First-principles data

- amorphous-phase InGaZnO4 with a clean, unfunctionalized surface, etch step PF3(g) → F (on 1 In and 1 Zn) + PF2 (on 1 O) (PF3 breaking its P-F bond), A_cell = 1.16 nm²: RPBE//r²SCAN+rVV10 (remark: not checked against measurements; one patch of a glass that a learned potential made) activation barrier (from the adsorbed state) 0.50 eV, transition-state energy (relative to the separated reactants) 0.70 eV, reverse barrier 1.18 eV, overall barrier (largest rise from any state to a later one) 0.70 eV
- alpha-quartz SiO2, carbon on the silicon site adjacent to arsenic on the silicon site, charge 0, spin 1/2, about C1 symmetry, nucleus: Si with 4 O at 1.61 to 1.62 Å, 3.18 Å from the atom with the most spin: DFT-HSE06 (remark: this charge is never the stable one) net spin on the atom (in its Voronoi cell) 0.006 electrons, net p spin on the atom (in its PAW sphere) 0.002 electrons, net d spin on the atom (in its PAW sphere) 0.003 electrons